Simulation summary

Task: estimate the PBEsol ΔSCF on r2SCAN+rVV10 geometries result for a Si atom (in C3H9OSi; bonded to O and 2 C, and to O of the surface) of the adsorbed product of the step O-H* + SiMe3(OMe) → O-SiMe2(OMe)* + CH4 on amorphous SiO2 with 4.1 OH per nm² (coverage 0.69 per nm²) (remark: its lab check passed, but had no case like this; one small patch, and a learned potential made the glass; the surface is metastable, as it has a lower form; the product may have lower forms).
Answer: BE(Si 2p3/2) relative to E_vac of the surface prior to adsorption (single-line experimental calibration) 107.26 eV and Si 2p3/2 binding energy shift relative to the substrate peak -1.33 eV

Q: What does RPBE ΔSCF on r2SCAN+rVV10 geometries give for a surface Si atom (bonded to 4 Ni and Si; level with the surface's top heavy atom; one of 4 alike) of bare NiSi(010), in the setting Pnma, whose b is the shortest axis (remark: its lab check passed, but had no case like this; the thin slab distorts; the surface is metastable, as it has a lower form)?
A: The Si 2p3/2 BE (vs. EF, one-point calibration to experiment) is 99.10 eV and the Si 2p3/2 binding energy shift relative to the substrate peak is -0.57 eV.

Task: estimate the r2SCAN ΔSCF on r2SCAN+rVV10 geometries result for a Si atom (in SiH; bonded to H, and to 3 Ru of the surface; one of 2 alike) of reacted Si2H6 (split into H2Si2 (on Ru) and 4 × H (on Ru)) on bare Ru(0001) (coverage 0.99 per nm²) (remark: its lab check passed, but had no case like this; other products may be lower).
Answer: Si 2p3/2 BE (vs. EF, one-point calibration to experiment) 99.37 eV

Q: What does HSE06 ΔSCF on r2SCAN+rVV10 geometries give for a surface Si atom (bonded to 3 Si, and to N of the adsorbate; 0.2 Å below the adsorbate-free surface's top heavy atom) beside intact adsorbed SiH3(NEt2) on clean (100) surface of silicon with p(2×2) ordering of buckled dimers (at a coverage of 0.85/nm²) (remark: its lab check passed, but had no case like this; at best metastable, as a reacted form is lower)?
A: The BE(Si 2p3/2) relative to E_vac of the surface prior to adsorption (single-line experimental calibration) is 105.08 eV and the Si 2p3/2 binding energy shift relative to the substrate peak is 0.79 eV.

Task: estimate the RPBE ΔSCF on r2SCAN+rVV10 geometries result for a Si atom (bonded to 3 Cl, and to Ti of the surface) of intact adsorbed Si2Cl6 on clean (100) surface of TiN (at a coverage of 0.86/nm²) (remark: its lab check passed, but had no case like this; partly dissociated, with a bond stretched by over 18%).
Answer: Si 2p3/2 BE (vs. EF, one-point calibration to experiment) 101.61 eV

Q: What does PBEsol ΔSCF on r2SCAN+rVV10 geometries give for a Si atom (in ClH2Si; bonded to 2 H and Cl, and to O of the surface) of the adsorbed product of the step O-H* + SiH2Cl2 → O-SiH2Cl* + HCl on hydroxylated alpha-phase Al2O3 (0001) with 15.3 × 10¹⁴ bridging OH groups per cm² (at a coverage of 0.73/nm²) (remark: its lab check passed, but had no case like this; the product may have lower forms)?
A: The BE(Si 2p3/2) relative to E_vac of the surface prior to adsorption (single-line experimental calibration) is 106.25 eV.

Task: estimate the r2SCAN ΔSCF on r2SCAN+rVV10 geometries result for a surface Si atom (bonded to 3 N, and to Cl of the adsorbate; 0.2 Å below the adsorbate-free surface's top heavy atom) beside the adsorbed product of the step HfCl4 → HfCl3* + Cl* on pristine β-Si3N4(0001) (at a coverage of 0.67/nm²) (remark: its lab check passed, but had no case like this; the surface is metastable, as it has a lower form; the product may have lower forms).
Answer: BE(Si 2p3/2) relative to E_vac of the surface prior to adsorption (single-line experimental calibration) 106.52 eV, Si 2p3/2 binding energy shift relative to the substrate peak -0.29 eV, initial-state component of the Si 2p3/2 binding energy shift with respect to the substrate line -0.34 eV and ΔBE_final(Si 2p3/2) vs. substrate peak 0.05 eV

Q: What does r2SCAN ΔSCF on r2SCAN+rVV10 geometries give for a Si atom (in SiH3; bonded to 3 H, and to O of the surface) of reacted SiH4 (split into SiH3 (on O) and H (on Zr)) on bare, unpassivated (-111) surface of the monoclinic polymorph of ZrO2 (at a coverage of 0.75/nm²) (remark: its lab check passed, but had no case like this; other products may be lower)?
A: The BE(Si 2p3/2) relative to E_vac of the surface prior to adsorption (single-line experimental calibration) is 105.71 eV.

Task: estimate the r2SCAN ΔSCF on r2SCAN+rVV10 geometries result for a surface Si atom (bonded to 3 Co and Si, and to N of the adsorbate; 0.3 Å above the adsorbate-free surface's top heavy atom; one of 2 alike) beside reacted Ta(NMe2)5 (split into C8H24N4Ta (on Co and Si) and C2H6N (on Si)) on clean CoSi2(111) with the surface stacking sequence Si/Co/Si (at a coverage of 0.91/nm²) (remark: its lab check passed, but had no case like this; other products may be lower).
Answer: Si 2p3/2 BE (vs. EF, one-point calibration to experiment) 99.46 eV, Si 2p3/2 binding energy shift relative to the substrate peak 0.07 eV, initial-state component of the Si 2p3/2 binding energy shift with respect to the substrate line 0.05 eV and ΔBE_final(Si 2p3/2) vs. substrate peak 0.02 eV

Task: estimate the r2SCAN ΔSCF on r2SCAN+rVV10 geometries result for a Si atom (in a molecule with no bond to the surface; bonded to 3 H and Si; one of 2 alike) of intact adsorbed Si2H6 on clean a-InGaZnO4 slab (at a coverage of 0.86/nm²) (remark: its lab check passed, but had no case like this; one small patch, and a learned potential made the glass; at best metastable, as a reacted form is lower).
Answer: BE(Si 2p3/2) relative to E_vac of the surface prior to adsorption (single-line experimental calibration) 105.93 eV

Task: estimate the r2SCAN ΔSCF on r2SCAN+rVV10 geometries result for a Si atom (bonded to 3 H and N) of intact adsorbed SiH3(NEt2) on bare RuAl(110) (coverage 1.00 per nm²) (remark: its lab check passed, but had no case like this; at best metastable, as a reacted form is lower; the hole is probably overscreened in this small cell; a charge-transfer final state, so the main line may lie higher).
Answer: Si 2p3/2 BE (vs. EF, one-point calibration to experiment) 101.32 eV

Q: What does PBEsol ΔSCF on r2SCAN+rVV10 geometries give for a Si atom (in C6H18N3Si; bonded to 3 N, and to Ni of the surface) of reacted SiH(NMe2)3 (split into C6H18N3Si (on Al and Ni) and H (on Ni)) on bare NiAl(110) (coverage 1.08 per nm²) (remark: its lab check passed, but had no case like this; other products may be lower)?
A: The Si 2p3/2 BE (vs. EF, one-point calibration to experiment) is 100.99 eV.

Task: estimate the PBEsol ΔSCF on r2SCAN+rVV10 geometries result for a surface Si atom (bonded to H and 2 Ge, and to O of the adsorbate; 0.3 Å above the adsorbate-free surface's top heavy atom) beside adsorbed atomic O on Si0.5Ge0.5(100)-(2×1), with one H on each dimer atom (coverage 0.82 per nm²) (remark: one random arrangement of the alloy; a bond of the surface opens).
Answer: BE(Si 2p3/2) relative to E_vac of the surface prior to adsorption (single-line experimental calibration) 105.04 eV and Si 2p3/2 binding energy shift relative to the substrate peak 0.95 eV

Q: What does PBEsol ΔSCF on r2SCAN+rVV10 geometries give for a Si atom (in SiH3; bonded to 3 H, and to O of the surface) of reacted trisilylamine (split into SiH3 (on O) and H6NSi2 (on Hf)) on bare, unpassivated (-111) surface of the monoclinic polymorph of HfO2 (at a coverage of 0.76/nm²) (remark: its lab check passed, but had no case like this; other products may be lower)?
A: The BE(Si 2p3/2) relative to E_vac of the surface prior to adsorption (single-line experimental calibration) is 106.55 eV.

Task: estimate the r2SCAN ΔSCF on r2SCAN+rVV10 geometries result for a Si atom (bonded to 4 O) of gaseous tris(tert-butoxy)(hydroxy)silane (Si(OH)(OtBu)3) (single molecule in vacuum).
Answer: vacuum-referenced Si 2p3/2 core-level binding energy calibrated against one experimental peak 107.49 eV, shift in Si 2p3/2 core ionisation energy relative to silicon attached to 4 H in SiH4 gas 0.39 eV, ΔBE_initial(Si 2p3/2) vs. Si bonded to 4 H in SiH4(g) 0.69 eV and screening term in ΔEB(Si 2p3/2) relative to Si bound to 4 H in SiH4(g) -0.30 eV

Q: What does RPBE ΔSCF on r2SCAN+rVV10 geometries give for a surface Si atom (bonded to 4 Ti and 3 Si, and to Ga of the adsorbate; level with the adsorbate-free surface's top heavy atom) beside reacted GaMe3 (split into C2H6Ga (on Si and Ti) and CH3 (on Si and Ti)) on bare C54-TiSi2(001) (coverage 0.64 per nm²) (remark: its lab check passed, but had no case like this; the thin slab distorts; the surface is metastable, as it has a lower form; other products may be lower)?
A: The Si 2p3/2 BE (vs. EF, one-point calibration to experiment) is 99.08 eV and the Si 2p3/2 binding energy shift relative to the substrate peak is 0.00 eV.